Simulation summary

B/P co-doped amorphous silica (3 B and 2 P per 14 Si, Si₂₈B₆P₄O₇₅ supercell), reaction P=O + H2O → P(OH)-OH of one molecule with one P=O bond, at one 1.46 Å bond picked for a low product, with the attacked P bonded to 4 O, and the double bond's O to 1 P by transition-state theory on r2SCAN+rVV10 (remark: not checked against measurements; the glass is a bond-switching model; other bonds change too; may be several orders of magnitude too high; includes the molecule's move from another atom, where it may react more easily; no tunnelling or back reaction) -> log₁₀ k (k in s⁻¹, from the reactant complex, 25 °C) -26.4
antipolar o-HfO₂ (Pbca) with 6.25% Nd cation substitution compensated by 1.56% vacancies on the O sublattice, zero stress, one Hf₃₀Nd₂O₆₃ special quasirandom structure (SQS) by LDA (remark: not checked against measurements; 4f levels left out) -> calculated energy band gap (counting any defect levels) 4.00 eV
La-doped polar orthorhombic Hf₀.₅Zr₀.₅O₂ (Pca2₁) with La on 6.25% of cation sites and charge-compensating vacancies on 1.56% of O sites, Hf₁₅Zr₁₅La₂O₆₃ SQS (one configuration), (001) film strained biaxially by -2%, collective polarization reversal, o-t-o path by r2SCAN (remark: not checked against measurements; the tetragonal structure is distorted) -> polarisation switching barrier 61.3 meV per formula unit, relative energy of the reversed state (initial state = 0, dopants not redistributed) 46.5 meV per formula unit, Psp (half the switching charge along c) 50.5 μC cm⁻²
Cu2 Ga1 Sr1 [R3̄m], single-crystalline, (101̄0) top surface, in-plane current with I ⟂ [1̄21̄0], specularity parameter p = 0 at all surfaces by r2SCAN + a Boltzmann size-effect model (remark: not checked against measurements; its bulk resistivity comes from a calculation that missed its lab check) -> resistivity of a 5 nm wide square wire at 295 K 230 μΩ cm, resistivity of a 10 nm wide square wire at 295 K 159 μΩ cm, resistivity of a 20 nm wide square wire at 295 K 119 μΩ cm
polar orthorhombic (Pca21) HfO2 with Ce on 6.25% of the cation sites, (001) film at -3% biaxial strain, one quasi-random Hf30Ce2O64 cell, uniform polarization reversal with the polar and spacer layers swapping roles by r2SCAN+rVV10 (remark: not checked against measurements) -> polarisation switching barrier 75.5 meV per formula unit, relative energy of the reversed state (initial state = 0, dopants not redistributed) 0.0 meV per formula unit, Psp (half the switching charge along c) 60.4 μC cm⁻²
one Hf atom on free-standing graphene with a four-atom hole (one C and its three neighbours) whose 6 rim atoms each carry one H by r2SCAN+rVV10 (remark: not checked against measurements; assumes that the spin changes freely; leaving the opening costs more) -> energy barrier for passing through the monolayer from the landing site 0.18 eV
In-Ga-Zn oxide (amorphous, 1:3:6 metal atomic ratio), Zn atom (neighbours O at 1.84, 1.91 and 1.95 Å; nearest metal Zn at 2.90 Å; 2.45 Å from the defect) at an O vacancy (charge +2; the missing O was bonded to 1 In, 1 Ga and 1 Zn; nearest metals Ga at 2.3 Å, Zn at 2.4 Å, In at 2.5 Å, Ga at 2.7 Å and Zn at 3.2 Å) by r2SCAN (remark: not checked against measurements; a learned potential made the glass; without the cell's charged background, about 0.2 eV higher per unit of positive charge; with the core hole its sign may differ) -> initial-state Zn 1s core-level binding energy shift relative to the Zn average in the defect-free film 0.81 eV, defect-induced initial-state shift in the Zn 1s binding energy of the same atom 0.72 eV
strained Si₀.₇₅Ge₀.₂₅(001)-(2×1):H, lattice-matched in plane to Si (−1.0%), with the reaction site excluded from the H coverage, reaction B2H6(g) → BH3* + BH3(g) (dissociative adsorption) at the two atoms of one dimer (bare Si and bare Si), 2.36 nm² slab cell by ωB97M-V//r2SCAN+rVV10 (remark: not checked against measurements; one random arrangement of the alloy) -> adsorption energy of the reactant before it reacts (negative values mean binding) -0.36 eV, energy of the separated products relative to the separated reactants -0.24 eV